Calculations on a Mo atom (in Cl4MoO; bonded to O and 4 Cl, and to O of the surface) of reacted MoOCl4 (split into Cl3MoO (on O) and Cl (on Hf)) on amorphous HfO2 with 6.7 OH per nm² (coverage 0.84 per nm²) with r2SCAN on r2SCAN+rVV10 geometries (remark: one small patch, and a learned potential made the glass; other products may be lower) yield a ground-state Bader charge of Mo of 2.50 e.

Calculations on a surface Mo atom (bonded to 2 O and 10 Mo, and to O of the adsorbate; 1.1 Å below the adsorbate-free surface's top heavy atom) beside intact adsorbed OH on Mo(110) slab with a p(2×1) array of O adatoms in threefold-coordinated hollows (½ monolayer) (adsorbed at an areal density of 0.89/nm²) with r2SCAN on r2SCAN+rVV10 geometries yield a ground-state Bader charge of Mo of 0.80 e and a Bader charge on Mo in the core-hole state, including the charge of the hole of 0.34 e.

With r2SCAN, we obtain for a Mo atom (bonded to 3 O at 2.21 to 2.30 Å and 7 Mo at 2.60 to 3.25 Å; in the electrode's outer plane) in a stack of amorphous Al2O3 between Mo(110) electrodes with 6.2 more O per nm² (remark: one small model of the interface; the stack has a lower, rebuilt form) a ground-state Bader charge of Mo of 0.68 e.

Calculations on an O<sub>S</sub> center in 2H-moly disulfide (2H polytype, at the measured lattice, charge 0, atom: Mo with 1 O at 2.07 Å and 5 S at 2.39 to 2.41 Å, 2.1 Å from the defect) with r2SCAN yield a ground-state Bader charge of Mo of 1.39 e and a change in Mo Bader charge relative to the perfect crystal of 0.13 e.

With r2SCAN on r2SCAN+rVV10 geometries, we obtain for a Mo atom (bonded to 6 C) of intact adsorbed Mo(CO)6 on bare TiN(100) (coverage 0.86 per nm²) a ground-state Bader charge of Mo of 1.38 e, a Bader charge on Mo in the core-hole state, including the charge of the hole of 1.05 e and an extra electrons in the adsorbate's Bader volumes with the core hole relative to the ground state (overestimate of charge transfer) of 0.81.

Calculations on one Mo atom on free-standing monolayer 1H-WSe2 with a vacancy of one W and three of its Se neighbours (cut from the upper face) (where it lands from below) with r2SCAN+rVV10 yield an electrons lost by Mo according to Bader charge analysis of 0.72 e, a Hirshfeld atomic spin moment, Mo of 0.00 μ_B, a total spin moment M<sub>tot</sub> of 0 μ_B, a closest Mo–Se distance of 2.50 Å and a closest Mo–W distance of 2.57 Å.

Calculations on Mo substituting for Zr in amorphous Ru<sub>50</sub>Zr<sub>50</sub> (site-averaged) with r2SCAN (remark: a learned potential made the glass) yield an electrons lost by Mo according to Bader charge analysis of 0.40 e, a volume assigned to molybdenum by Bader partitioning of the charge density of 16.9 Å^3, a local magnetic moment of Mo of 0.0 μ_B and a d<sub>min</sub>(Mo–X), X = any neighbouring atom of 2.37 Å.

Calculations on an extra Mo atom in organosilicate glass (SiCOH) with one methyl group to each Si (charge +1, mean over cells) with r2SCAN (remark: the glass is a bond-switching model; a saddle is unconfirmed) yield a Bader net charge q<sub>B</sub> of Mo at the top of the migration barrier of 0.97 e, a total magnetic moment at the transition state of migration of 3.7 μ_B, a shortest interatomic distance to Mo at the migration transition state of 1.92 Å and an elastic strain energy of the glass network at the migration transition state of 1.24 eV.

Calculations on a Mo atom (in MoO2; bonded to 2 O, and to 2 Ir of the surface) of the adsorbed product of the step MoO2Cl* → MoO2* + Cl* (earlier: MoO2Cl2 dissociates at its bond to Cl) on bare Ir(111) slab (adsorbed at an areal density of 0.98/nm²) with r2SCAN on r2SCAN+rVV10 geometries (remark: the product may have lower forms) yield a ground-state Bader charge of Mo of 1.89 e, a Bader charge on Mo in the core-hole state, including the charge of the hole of 1.44 e and an extra electrons in the adsorbate's Bader volumes with the core hole relative to the ground state (overestimate of charge transfer) of 1.23.

Calculations on Mo (single atom) / free-standing pristine 1L 1T-TiS<sub>2</sub> (at its adsorption site) with r2SCAN+rVV10 yield an electrons lost by Mo according to Bader charge analysis of 0.85 e, a Hirshfeld atomic spin moment, Mo of 0.00 μ_B, a total spin moment M<sub>tot</sub> of 0 μ_B, a closest Mo–S distance of 2.26 Å and a closest Mo–Ti distance of 2.80 Å.

With r2SCAN, we obtain for substitutional Mo on the Ti site at a stacking fault on the (001) plane in TiSi<sub>2</sub> (titanium disilicide) in Fddd (1/4[110] translation, with b the shortest axis and c the longest) a net atomic charge of Mo from Bader analysis, site nearest the fault plane of 0.23 e, a distance between molybdenum and its closest atom, for Mo on the site nearest the fault plane of 2.553 Å, a molybdenum Bader net charge away from the fault (bulk-like site) of 0.22 e, a nearest-neighbor distance of Mo far from the fault of 2.551 Å and a relaxation volume at a bulk-like site far from the fault plane of -2.9 Å^3.

Calculations on one Mo atom on free-standing monolayer h-BN with a four-atom hole (one N and its three neighbours) (where it lands) with r2SCAN+rVV10 yield an electrons lost by Mo according to Bader charge analysis of 1.82 e, a Hirshfeld atomic spin moment, Mo of 2.09 μ_B, a total spin moment M<sub>tot</sub> of 2 μ_B, a closest Mo–N distance of 2.03 Å and a closest Mo–B distance of 2.51 Å.

Calculations on a Mo atom (bonded to 6 F, and to Ni of the surface) of intact adsorbed MoF6 on clean NiAl(110) slab (adsorbed at an areal density of 1.08/nm²) with r2SCAN on r2SCAN+rVV10 geometries (remark: partly dissociated, with a bond stretched by over 18%) yield a ground-state Bader charge of Mo of 2.26 e, a Bader charge on Mo in the core-hole state, including the charge of the hole of 1.93 e, a ground-state spin moment localized on Mo of 1.11 μ_B, a local spin moment of Mo in the presence of the core hole of 2.10 μ_B and an extra electrons in the adsorbate's Bader volumes with the core hole relative to the ground state (overestimate of charge transfer) of 1.25.

With r2SCAN, we obtain for Mo substituting for Ta in amorphous TaC (site-averaged) (remark: a learned potential made the glass) an electrons lost by Mo according to Bader charge analysis of 0.94 e, a volume assigned to molybdenum by Bader partitioning of the charge density of 14.6 Å^3, a local magnetic moment of Mo of 0.0 μ_B and a d<sub>min</sub>(Mo–X), X = any neighbouring atom of 2.13 Å.

Calculations on a Mo<sub>Nb</sub> center in Nb<sub>2</sub>N (niobium subnitride) in P-31m with r2SCAN yield a QTAIM atomic charge q(Mo) of 0.35 e, a magnetic moment on the Mo atom of 0.0 μ_B, an Ω<sub>rel</sub> of -2.0 Å^3 and a nearest Mo–N separation of 2.11 Å.

Calculations on a Mo atom (in Cl2MoO2; bonded to 2 O and 2 Cl, and to Cl of the surface) of reacted MoO2Cl2 (turned into Cl3MoO2 (with Cl from the slab, on Si)) on Cl-terminated Si(100)-(2×1) (one Cl per dimer atom) (adsorbed at an areal density of 0.85/nm²) with r2SCAN on r2SCAN+rVV10 geometries (remark: other products may be lower; less sure, as electrons probably drifted into a level that the hole pulls down) yield a Bader charge on Mo in the core-hole state, including the charge of the hole of 2.02 e and an extra electrons in the adsorbate's Bader volumes with the core hole relative to the ground state (overestimate of charge transfer) of 0.93.

Calculations on a Mo atom (bonded to 5 C, and to 4 Ru of the surface) of intact adsorbed Mo(C6H6)2 on bare Ru(0001) (coverage 0.99 per nm²) with r2SCAN on r2SCAN+rVV10 geometries (remark: partly dissociated, with a bond stretched by over 18%; at best metastable, as a reacted form is lower) yield a ground-state Bader charge of Mo of 0.98 e, a Bader charge on Mo in the core-hole state, including the charge of the hole of 0.56 e and an extra electrons in the adsorbate's Bader volumes with the core hole relative to the ground state (overestimate of charge transfer) of 1.22.

Calculations on Mo substituting for Ti in amorphous Ti<sub>35</sub>Al<sub>15</sub>N<sub>50</sub> (site-averaged) with r2SCAN (remark: a learned potential made the glass) yield an electrons lost by Mo according to Bader charge analysis of 1.28 e, a volume assigned to molybdenum by Bader partitioning of the charge density of 13.9 Å^3, a local magnetic moment of Mo of 0.2 μ_B and a d<sub>min</sub>(Mo–X), X = any neighbouring atom of 2.04 Å.

With r2SCAN, we obtain for an excess Mo atom dissolved in P-doped SiO2 glass with P:Si of 1:8 (net charge +1, mean of the cells) (remark: the glass is a bond-switching model) a QTAIM charge of Mo at the start of migration of 1.64 e, a net magnetic moment (spin) before the hop of 3 μ_B, a nearest-neighbor distance of Mo in the initial state of migration of 1.91 Å and an initial-state strain energy of the glass matrix for migration of 6.12 eV.

With r2SCAN, we obtain for Mo migration by the interstitial mechanism in ZrN in Fm-3m a net atomic charge of Mo from Bader analysis, lowest-energy state of 0.37 e, a local magnetic moment on Mo in the most stable configuration of 0.0 μ_B, a ΔV<sub>rel</sub> (ground state) of 24.9 Å^3, a closest Mo-N contact in the lowest-energy structure of 2.04 Å and a closest Mo-Zr contact in the lowest-energy structure of 2.22 Å.

With r2SCAN on r2SCAN+rVV10 geometries, we obtain for a Mo atom (in ClMoO2; bonded to 2 O and Cl, and to O of the surface) of the adsorbed product of the step MoO2Cl2 → MoO2Cl* + Cl* on bare bixbyite In2O3(111) (coverage 0.56 per nm²) (remark: the product may have lower forms; less sure, as electrons probably drifted into a level that the hole pulls down) a Bader charge on Mo in the core-hole state, including the charge of the hole of 2.25 e and an extra electrons in the adsorbate's Bader volumes with the core hole relative to the ground state (overestimate of charge transfer) of 0.61.

Calculations on an extra Mo atom in fluorosilicate glass (SiOF) with 7% F (charge 0, mean over cells) with r2SCAN (remark: the glass is a bond-switching model; a saddle is unconfirmed) yield a Bader net charge q<sub>B</sub> of Mo at the top of the migration barrier of 0.50 e, a total magnetic moment at the transition state of migration of 4 μ_B, a shortest interatomic distance to Mo at the migration transition state of 2.28 Å and an elastic strain energy of the glass network at the migration transition state of 1.48 eV.

With r2SCAN+rVV10, we obtain for one Mo atom on free-standing monolayer 1H-MoTe2 with two Te vacancies, one in each face and as close as they can be (where it lands) an electrons lost by Mo according to Bader charge analysis of 0.17 e, a Hirshfeld atomic spin moment, Mo of 0.00 μ_B, a total spin moment M<sub>tot</sub> of 0 μ_B and a smallest Mo···Mo distance of 2.38 Å.

With r2SCAN, we obtain for migration of the molybdenum interstitial in Ta<sub>4</sub>N<sub>3</sub> in I4/mmm (atomically ordered alloy) a Bader atomic charge of molybdenum in the transition-state configuration of 0.03 e, a μ(Mo) at the transition state of 0.0 μ_B, a V<sub>rel</sub> (saddle point) of 25.5 Å^3, a d<sub>min</sub>(Mo-N) at the TS of 2.08 Å and a d<sub>min</sub>(Mo-Ta) at the TS of 2.26 Å.

With r2SCAN on r2SCAN+rVV10 geometries, we obtain for a Mo atom (in F4H2MoN; bonded to 4 F and N, and to N of the surface) of the adsorbed product of the step N-MoF5* + NH3 → N-MoF4(NH2)* + HF (earlier: MoF6 binds at N-H and loses F as HF) on β-Si<sub>3</sub>N<sub>4</sub>(0001) surface with 6.0 NH<sub>2</sub> and 6.0 NH groups per nm² (adsorbed at an areal density of 0.67/nm²) (remark: the product may have lower forms; less sure, as electrons probably drifted into a level that the hole pulls down) a Bader charge on Mo in the core-hole state, including the charge of the hole of 2.46 e and an extra electrons in the adsorbate's Bader volumes with the core hole relative to the ground state (overestimate of charge transfer) of 0.71.

With r2SCAN+rVV10, we obtain for an Mo adatom on a free-standing 1H-MoS<sub>2</sub> monolayer with a single top-side S vacancy, biaxially stretched by 2% (adsorption geometry, approach from the underside) an electrons lost by Mo according to Bader charge analysis of 0.92 e, a Hirshfeld atomic spin moment, Mo of 3.66 μ_B, a total spin moment M<sub>tot</sub> of 4 μ_B, a closest Mo–S distance of 2.42 Å and a smallest Mo···Mo distance of 2.90 Å.

Calculations on a Mo atom (bonded to 1 Si at 2.38 Å and 10 Mo at 2.58 to 3.12 Å; in the electrode's outer plane) in a stack of metal-insulator-metal stack (amorphous SiO<sub>2</sub>, Mo(110) electrodes, O excess of 1.8 atoms/nm²) with r2SCAN (remark: one small model of the interface; the stack has a lower, rebuilt form) yield a ground-state Bader charge of Mo of 0.01 e.

With r2SCAN, we obtain for an additional molybdenum atom in the amorphous Nb<sub>2</sub>O<sub>5</sub> matrix (for q = +1, averaged over cells with only the lowest-energy site of each counted) (remark: a learned potential made the glass) an electrons lost by Mo according to Bader charge analysis of 1.77 e and a total spin moment M<sub>tot</sub> of 1 μ_B.

With r2SCAN, we obtain for an additional molybdenum atom in the amorphous Cu<sub>50</sub>Ta<sub>50</sub> matrix (largest-void insertion with ionic relaxation, mean of the per-site values) (remark: a learned potential made the glass) an electrons lost by Mo at its resting site (Bader analysis) of -0.14 e, a volume enclosed by the zero-flux surfaces around Mo at its equilibrium site of 16.8 Å^3, a local moment on the Mo atom at its resting site of 0.0 μ_B and a nearest-neighbour distance from Mo at its equilibrium position of 2.48 Å.